Q: What does r²SCAN+rVV10 give for BN in P-6m2 (-3% uniaxial strain along [1-100]) (remark: doubtful)?
A: The unit-cell parameter c is 6.499 angstrom.
When unstrained BN (α, hexagonal, P-6m2) is measured, a = 2.504, c = 6.661 Å.

Task: estimate the LDA result for silicon tetrabromide in I-42m (at p = 2 GPa) (remark: without LO-TO splitting).
Answer: ω$_{max}$(Γ) 476 1/cm

Q: What does GGA-PBEsol give for PbS4Si in I-4?
A: The Debye temperature from elastic constants is 172.9 K.

Task: estimate the rVV10 result for Cd4SSeTe2 in Pmm2, orthorhombic.
Answer: lowest optical-branch frequency at the BZ center (negative for an imaginary mode) 30.06 1/cm

Task: estimate the HSE result for Y$_{3}$AlN in Pm-3m.
Answer: bulk elastic modulus 94 GPa

Task: estimate the GGA-PBEsol result for Rh$_{3}$Ga$_{2}$Al in P4/mmm.
Answer: C$_{33}$ 296.0 GPa, C$_{44}$ 95.63 GPa, Voigt-Reuss-Hill Poisson ratio ν$_{VRH}$ 0.329, longitudinal sound speed in the polycrystalline material 5.706 km s⁻¹, isotropic aggregate V$_{S}$ 2.879 km s⁻¹ and Debye temperature from elastic constants 405.5 K

Q: What does HSE give for Ti$_{3}$NbAl$_{2}$ in P-3m1?
A: The lowest optical-branch frequency at the BZ center (negative for an imaginary mode) is 74.86 1/cm.

Task: estimate the GW (G₀W₀@r²SCAN) result for SbNTe in P2$_{1}$/c (+3% (001) biaxial strain).
Answer: calculated band gap 1.63 eV

Q: What does DD-PBE0 give for PbGeCl$_{2}$I$_{2}$ in P-1?
A: The calculated lowest direct band-gap energy E$_{dir}$ is 3.489 eV.

Q: What does HSE give for Y2Cu2Ga in Cmmm?
A: The volume per atom is 20.3 Å³/atom.

Task: estimate the r²SCAN result for VTiWSi6 in P2 (on the lattice of ZrTiWSi6).
Answer: λ$_{e}$-ph 0.507 and electron MFP at 300 K 4.683 nm

Q: What does r²SCAN give for In$_{5}$Sn in Cmmm?
A: The E$_{form}$ is 0.04 eV per atom.